Crystal; Space group; Theory; Magnetization M [μ_B/atom]
PuNi2Si2; I4/mmm, #139; r2SCAN; 0.00
K4(O2)3; Cc, #9; r2SCAN; 0.10
C26H36CoN2O14; P-1; r2SCAN+rVV10; 0.04
Na3YTi2Te6; C2/m, #12; r2SCAN+rVV10; 0.17
TaCoGa; P-6m2, #187; r2SCAN; 0.00
Nb2VB6; P6/mmm, #191; r2SCAN; 0.00
Sr2MnAu3Sb4; P-4m2, #115; r2SCAN+rVV10; 0.00
VCr2Si6; C222; r2SCAN; 0.11